{"compound": "MgZn₃Se₄", "space_group": "No. 215", "system": "(100) slab", "method": "r²SCAN", "surface energy [J/m2]": 0.56}
{"compound": "CsScHf₃Te₂S₆", "space_group": "No. 164", "method": "r2SCAN+rVV10", "density [g/cm³]": 4.82, "energy above competing phases [meV/atom]": 1, "cohesive energy [eV/atom]": 5.44}